Simulation summary

Rh3SnB [I4/mcm]
functional: DFT (r2SCAN)
crystal density: 10.45 g/cm^3
energy above the lowest-energy combination of other phases: -1 meV/atom
cohesive energy per atom: 5.60 eV per atom
Fermi-level density of states: 0.27 per eV per atom

rock salt RuH
functional: DFT (r2SCAN)
crystal density: 10.84 g/cm^3
energy above the lowest-energy combination of other phases: 145 meV/atom
cohesive energy per atom: 4.17 eV per atom
Fermi-level density of states: 0.54 per eV per atom

Pd5CuAs [P4/mmm]
functional: DFT (r2SCAN)
crystal density: 10.47 g/cm^3
energy above the lowest-energy combination of other phases: 13 meV/atom
cohesive energy per atom: 4.14 eV per atom
Fermi-level density of states: 0.41 per eV per atom

Na2Ni2C12O12·2H2O [P2_1/c, No. 14]
functional: DFT (r2SCAN)
crystal density: 2.53 g/cm^3
energy above the lowest-energy combination of other phases: 144 meV/atom
cohesive energy per atom: 5.46 eV per atom

Zn3Te2Se [Imm2, No. 44]
functional: r2SCAN+rVV10
crystal density: 5.62 g/cm^3
energy above the lowest-energy combination of other phases: 14 meV/atom
cohesive energy per atom: 2.74 eV per atom

CsGdZnTe3 [Cmcm, No. 63]
functional: DFT (r2SCAN)
crystal density: 5.46 g/cm^3
cohesive energy per atom: 3.47 eV per atom
experiment: density 5.679 g/cm³ (orthorhombic, 153 K, calculated from X-ray cell)

Mg16InSn15O48 [R3]
functional: r2SCANh
crystal density: 5.65 g/cm^3
energy above the lowest-energy combination of other phases: 36 meV/atom

NbRu [P4/mmm]
functional: DFT (r2SCAN)
crystal density: 10.19 g/cm^3
energy above the lowest-energy combination of other phases: 94 meV/atom
cohesive energy per atom: 6.58 eV per atom
Fermi-level density of states: 1.14 per eV per atom

K3P [P6_3/mmc, No. 194]
functional: r2SCAN+rVV10
crystal density: 1.80 g/cm^3
energy above the lowest-energy combination of other phases: -53 meV/atom
cohesive energy per atom: 1.95 eV per atom

Li2Sm2Zn15 [R-3m, No. 166]
functional: DFT (r2SCAN)
crystal density: 7.18 g/cm^3
energy above the lowest-energy combination of other phases: -7 meV/atom
Fermi-level density of states: 0.36 per eV per atom

PbLaO [P4/nmm, No. 129]
functional: DFT (r2SCAN)
crystal density: 8.26 g/cm^3
energy above the lowest-energy combination of other phases: -48 meV/atom
cohesive energy per atom: 5.54 eV per atom
Fermi-level density of states: 0.21 per eV per atom

Be2SnSiP4 [I-4]
functional: DFT (r2SCAN)
crystal density: 3.28 g/cm^3
energy above the lowest-energy combination of other phases: 18 meV/atom
cohesive energy per atom: 3.99 eV per atom

Ru6Al5Ge [Cmmm, No. 65]
functional: r2SCAN+rVV10
crystal density: 8.55 g/cm^3
energy above the lowest-energy combination of other phases: -8 meV/atom
cohesive energy per atom: 5.90 eV per atom
Fermi-level density of states: 0.69 per eV per atom

L10 CuAu [P4/mmm]
functional: r2SCAN+rVV10
crystal density: 15.12 g/cm^3
energy above the lowest-energy combination of other phases: -9 meV/atom
cohesive energy per atom: 4.03 eV per atom
Fermi-level density of states: 0.28 per eV per atom
experiment: CuAu (tetra-auricupride, P4/mmm): density 15.03 g/cm³

Zr2TaOs5B2 [P4/mbm, No. 127]
functional: DFT (r2SCAN)
crystal density: 15.75 g/cm^3
energy above the lowest-energy combination of other phases: -80 meV/atom
cohesive energy per atom: 7.86 eV per atom
Fermi-level density of states: 0.31 per eV per atom

ZrSe3 [P21/m]
functional: r2SCAN+D4
crystal density: 5.59 g/cm^3
energy above the lowest-energy combination of other phases: -58 meV/atom

Ni2BiS [I4/mmm, No. 139]
functional: r2SCAN+rVV10
crystal density: 8.93 g/cm^3
energy above the lowest-energy combination of other phases: 91 meV/atom
cohesive energy per atom: 4.07 eV per atom
Fermi-level density of states: 0.26 per eV per atom

NiAs-type TiS
functional: DFT (r2SCAN)
crystal density: 4.48 g/cm^3
cohesive energy per atom: 5.40 eV per atom
Fermi-level density of states: 0.706 per eV per atom
experiment: density 4.46 g/cm³

PdGa8Ge3Br32 [C2/m]
functional: HSE06+D3
crystal density: 4.20 g/cm^3
energy above the lowest-energy combination of other phases: 44 meV/atom

Ba3PbTe4 [Pmmm, No. 47]
functional: r2SCAN+rVV10
crystal density: 5.72 g/cm^3
cohesive energy per atom: 4.15 eV per atom

SmRh3 [P6_3/mmc, No. 194]
functional: DFT (r2SCAN)
crystal density: 10.92 g/cm^3
energy above the lowest-energy combination of other phases: -16 meV/atom
Fermi-level density of states: 0.82 per eV per atom

Ti32C16ON16 [R3m, No. 160], NSP calculation
functional: DFT (r2SCAN)
crystal density: 5.11 g/cm^3
cohesive energy per atom: 6.85 eV per atom
Fermi-level density of states: 0.265 per eV per atom

Ag15CdIn15SnSe16S16 [C2, No. 5], NSP calculation
functional: HSEsol
crystal density: 5.42 g/cm^3

zinc blende InP
functional: DFT (PBEsol)
crystal density: 4.77 g/cm^3
energy above the lowest-energy combination of other phases: -143 meV/atom
experiment: density 4787 kg/m³ (cubic -43m)